Calculated properties

HSE06 predicts that a Cd(Ga)-Mg(Ga) pair in GaN (charge 0, spin 1, about Cs symmetry, nucleus: Ga with 4 N at 1.92 to 1.94 Å, 1.92 Å from the atom with the most spin, mean of 2 alike) (remark: the isotropic part lacks core polarization) has an A_iso(⁶⁹Ga) of -50.1 MHz and an anisotropic part (A∥ − a_iso)/2 of the ⁶⁹Ga hyperfine interaction of -0.59 MHz. HSE06+D3(BJ) gives an O vacancy with 2 F atoms added near the interface between amorphous HfO₂ and monolayer WS₂ (1.1 Å into the a-HfO₂ from interface 1) (remark: one site in one model; shallow levels aren't counted) a stable charge state across the band gap of monolayer WS₂ of 0.00 e. rev-vdW-DF2 gives N₂O on EtCp-precovered Rh(111) (1.9 EtCp/nm²) (slab area 1.57 × 10⁻¹⁴ cm² per cell) a net adsorbate charge (Bader partitioning of the electron density) of -0.83 e, a Δφ on adsorption of 0.30 eV and a highest harmonic vibrational frequency of the adsorbate of 1514 1/cm. PBEsol predicts that the band of the Si-O stretch of OH bonded to Si (the higher in wavenumber of 2 such; one mode per cell) at the reacting site after the step Mg-O-H* + Hf(NMe2)4 → Mg-O-Hf(NMe2)3* + HNMe2 (earlier: MgCp2 binds at O-H and loses Cp as CpH, then H2O replaces the grafted group's Cp with OH, releasing CpH) on (101)-oriented alpha-cristobalite SiO₂ with 4.9 Q3 Si-OH surface sites per nm² (computational cell 1.6 nm² in area) (remark: not checked against measurements; the product may have lower forms; rough, from few k-points) has an in-plane infrared intensity Ix + Iy per cell of 120 km/mol. r²SCAN on HSE06 geometries gives Au on Al's site in wurtzite AlN (space group P63mc) (charge +2, spin 1, about C3v symmetry, nucleus: N with 3 Al at 1.89 to 1.92 Å and 1 Au at 2.09 Å, with the most spin, mean of 3 alike) a ¹⁴N quadrupole coupling constant e²qQ/h of 4.76 MHz and a Voronoi spin population of the atom of 0.388 electrons. LAK on r²SCAN geometries gives an O atom (bonded to 1 In and 2 Ga; 3.99 Å from the defect) at an O vacancy holding one H (charge -1; as H on metal; the missing O was bonded to 1 In and 3 Zn; nearest metals In at 1.6 Å, Zn at 2.0 Å, Zn at 2.0 Å, Zn at 2.2 Å and Zn at 3.1 Å) in amorphous oxide with a metal composition of In:Ga:Zn = 2:1:3 (remark: such values missed their lab check; a learned potential made the glass; it may ionize in a larger cell; metals trap two of the electrons, and in HSE06 such forms are almost never as stable as charge +1) a ¹⁷O C_Q of 4.53 MHz. r²SCAN+rVV10 gives a loss peak (mostly the O-H stretch of hydrogen-bonded OH bonded to two Al; the lower in wavenumber of 2 such) in the infrared difference spectrum (after less before, reacting groups only, field normal to the surface, 20 cm-1 line width) of the step O-SiMe3* + ZnEt2 → O-ZnEt* + SiMe3Et (earlier: SiMe3(NMe2) binds at O-H and loses NMe2 as HNMe2) on hydroxylated α-Al₂O₃(0001) with a bridging OH density of 15.3 nm⁻² (computational cell 1.4 nm² in area) (remark: such values missed their lab check in r2SCAN+rVV10; the product may have lower forms) a harmonic normal-mode frequency of 3590 1/cm. r2SCAN gives La on Hf's site next to Y on Zr's site in HfZrO4 (space group Pc) (polar orthorhombic phase, Hf and Zr in alternate (001) planes, charge 0) a Bader charge of one O atom 4.1 Å from the defect center of -1.32 e, a Bader charge of one O atom 4.6 Å from the defect center of -0.74 e and a Bader charge of one O atom 6.9 Å from the defect center of -1.34 e. HSE06 gives a Sr(Al) center in Al₃YN₄ (space group Cm) (ordered-alloy cell, site 2a, N coordination number 4, mean interatomic distance to these N atoms 1.96 Å) (remark: a lower state may be missing; a charge may not be stable; a further charge may be stable; not checked against measurements) a highest stable defect charge state of 1 e. HSE06 ΔSCF on r²SCAN geometries gives a Ga atom (with a share of the trapped electrons; neighbours O at 1.85, 1.87 and 1.90 Å; nearest metal Ga at 2.44 Å; 3.36 Å from the defect) at interstitial H (charge -1; as a hydroxyl; nearest metals Ga at 2.4 Å, Ga at 2.6 Å, Ga at 3.0 Å, Ga at 3.4 Å and Ga at 3.4 Å) in amorphous-phase Ga₂O₃ (remark: not checked against measurements; a learned potential made the glass; metals trap two of the electrons; includes a lasting rearrangement of the glass; without the cell's charged background, about 0.2 eV higher per unit of positive charge) a Ga 2p XPS binding energy shift vs. the mean over Ga atoms in the defect-free film of -1.21 eV. harmonic transition-state theory on RPBE//rev-vdW-DF2 predicts that the reaction SiCl2CH2CHCH2* → SiClCH2CHCH2* + Cl* on Co/Si-terminated CoSi2(110) has a log10 of the forward rate constant in s⁻¹ at 200 °C of 11.1, a log10 of the forward rate constant in s⁻¹ at 300 °C of 11.4 and a log10 of the forward rate constant in s⁻¹ at 400 °C of 11.6. LAK on r²SCAN geometries predicts that InN:O (P6_3mc, N_O = 8.9×10²⁰ cm⁻³, substitutional on 2.78% of the N sublattice) (neutral dopants in a periodic supercell, undoped r2SCAN lattice parameters, without SOC) (remark: the same calculation in HSE06 missed its lab check) has a calculated ΔEg on doping (host-like band edges) of -0.071 eV. r²SCAN + Landauer transport predicts that carbon at the Σ3 (111) coherent twin boundary with a [1-10] tilt axis in fcc iridium (at interstitial sites, 5.21 atoms nm⁻² of solute) (remark: this method missed its lab check on pure metals' clean boundaries; the solute hardly binds there; the solute's site lies off the boundary plane; may not be converged) has a change in specific resistance relative to the clean grain boundary of 0.167 fΩ m², an AR of 0.265 fΩ m², a mean electron reflectance of 33.4 % and a ballistic Landauer conductance per unit area of 1.261 ×10¹⁵ S/m². r²SCAN + spin-orbit coupling gives Nb7B4C4 (space group Immm) (r2SCAN structure, axes a < b < c) a G/A (ballistic) across (001) of 0.154 ×10¹⁵ S/m², a G/A (ballistic) across (100) of 0.471 ×10¹⁵ S/m², a G/A (ballistic) across (010) of 0.415 ×10¹⁵ S/m², a G/A (ballistic) across (110) of 0.426 ×10¹⁵ S/m², a G/A (ballistic) across (101) of 0.469 ×10¹⁵ S/m² and a G/A (ballistic) across (011) of 0.414 ×10¹⁵ S/m². RPBE gives TaKO₃ (space group Pm-3m) (Pm-3m perovskite, shear plane (110), shear direction [1-10], all other stresses zero) (remark: past the first instability in r2SCAN) a shear force per unit deformed area at 21% shear strain of 23.9 GPa, a shear force per unit deformed area at 24.5% shear strain of 25.3 GPa, a shear force per unit deformed area at 28% shear strain of 25.8 GPa, a shear force per unit deformed area at 31.5% shear strain of 25.7 GPa and a shear force per unit deformed area at 35% shear strain of 25.2 GPa. G0W0@ωB97X-D3(BJ)//ωB97X-D3(BJ) gives gaseous La(SiH3)Cl2 (name: dichloro(silyl)lanthanum) (remark: not checked against measurements) a binding energy of the occupied level numbered 1 from the HOMO, degenerate sets counted once of 8.6 eV, a binding energy of the occupied level numbered 2 from the HOMO, degenerate sets counted once of 11.5 eV, a binding energy of the occupied level numbered 3 from the HOMO, degenerate sets counted once of 11.7 eV, a binding energy of the occupied level numbered 4 from the HOMO, degenerate sets counted once of 11.7 eV, a binding energy of the occupied level numbered 5 from the HOMO, degenerate sets counted once of 11.8 eV and a binding energy of the occupied level numbered 6 from the HOMO, degenerate sets counted once of 12.0 eV. r2SCAN gives diffusion of the interstitial O along the coincidence interface of RuAl(110) with N-terminated TiN(111) (matched at 13:21 surface cells, rotated by 11.3°, TiN strained by 1.7% and -1.2%) (remark: this method missed its lab check; an idealized interface; metastable, as the host can rebuild around the defect) a point-defect segregation energy from bulk RuAl (negative if exothermic) of -0.61 eV. ωB97X-D3(BJ) gives the transition state of the gas-phase ligand exchange Rh(Me-amd)(CO)2 + AlCl3 → RhCl(CO)2 + Al(Me-amd)Cl2 (singlet path, step 1 of 2; Me-amd: N,N'-dimethylacetamidinate) an Al–N distance (bond formed in the reaction) of 1.89 Å and an Al-N MBO (bond formed on reaction) of 0.71. r²SCAN+rVV10 gives the reaction Si-CH3 + HBr → Si-Br + CH4 of one molecule with one Si-CH3 bond in porous organosilicate glass (SiCOH) with a CH3:Si ratio of 2:3 (Si₂₇C₁₈O₄₅H₅₄ model) (before reaction, with the molecule sitting by one 1.84 Å bond taken as typical, where the attacked silicon bonds to 3 O and 1 C and the departing carbon to 3 H and 1 Si, making angles of 110°, 111° and 111° with the bond) (remark: the glass is a bond-switching model) a Bader atomic charge Q of the attacked silicon centre of 3.14 e, a Bader charge on the leaving C atom of -0.82 e, an AIM charge on the bromine atom from the reactant molecule of -0.26 e and a net atomic charge of the transferred H from Bader analysis of 0.24 e. r²SCAN+rVV10 predicts that the reaction 1/2 F2(g) → F(surface) on palladium (111) surface, bare before adsorption, with 1.3 × 10¹⁴ F atoms/cm² adsorbed (periodic surface cell, 0.79 nm² in area) (remark: this method missed its lab check; its electronic state is in doubt; r2SCAN+rVV10's magnetism here may be an artefact) has a mean ΔE_rxn from zero up to this coverage of -2.51 eV. HISS gives La on Hf's site in HfSiO4 (space group I41/amd) (net spin 1 μB at charge 0 and 0 μB at charge -1) (remark: such values missed their lab check) a structural relaxation energy of the q = 0 state from the atomic positions of the q = -1 state of 1.03 eV, a S (q = 0, from the q = -1 geometry) of 29, an energy of the effective phonon mode at charge 0, 1D configuration coordinate for the 0/-1 transition of 28 meV, a structural relaxation energy of the q = -1 state from the atomic positions of the q = 0 state of 1.84 eV, a S (q = -1, from the q = 0 geometry) of 53 and an energy of the effective phonon mode at charge -1, 1D configuration coordinate for the 0/-1 transition of 31 meV. r²SCAN molecular dynamics gives the arsenic recoil atom in AlAs (space group F-43m) (struck atom bonded to 4 Al, 144 atoms per cell, 0 K, momentum transfer along [0.17 -1 0.01], 48° off the direction to a bonded atom, Al lying 4.4 Å downrange at a lateral offset of 1.6 Å) (remark: not checked against measurements; from the kinematics of one head-on collision with a free atom) a minimum xenon ion kinetic energy to reach the recoil threshold for any stable defect of 17.7 eV and a threshold electron energy for any lasting knock-on damage of 402 keV. r2SCAN gives an O atom (bonded to 2 Ga and 2 Zn; 3.16 Å from the defect) at an O vacancy holding one H (charge -1; as H on metal; the missing O was bonded to 2 Ga and 1 Zn; nearest metals Zn at 1.6 Å, Ga at 1.7 Å, Ga at 1.9 Å, Ga at 3.2 Å and Ga at 3.2 Å) in amorphous In-Ga-Zn oxide (In:Ga:Zn = 1:4:1) (remark: not checked against measurements; a learned potential made the glass; metals trap two of the electrons, and in HSE06 such forms are almost never as stable as charge +1; without the cell's charged background, about 0.2 eV higher per unit of positive charge; with the core hole its sign may differ) an O 1s BE shift (initial state only) vs. mean O BE of the defect-free film of 0.31 eV and an initial-state contribution to the O 1s binding energy shift, referenced to the same atom with no defect present of -0.06 eV. r²SCAN molecular dynamics gives one impact of a neutral 25 eV Ar atom on Si(100)-(2×1), with one H on each dimer atom, after adding 5.1 HF per nm² (θ = 0°, aim point 0.1 Å from the topmost Si atom, impact parameters 1.17 Å to H at 1.0 Å above the top and 1.29 Å to H at 0.5 Å above the top, T = 0 K, depth positive below the host's topmost atom and negative above) (remark: one trajectory, not a mean) a depth of the projectile at t = 1.2 fs of -3.77 Å, a depth of the projectile at t = 7.1 fs of -3.13 Å, a depth of the projectile at t = 13.1 fs of -2.48 Å, a depth of the projectile at t = 19.1 fs of -1.86 Å, a depth of the projectile at t = 25.9 fs of -1.30 Å and a depth of the projectile at t = 27.2 fs of -1.23 Å.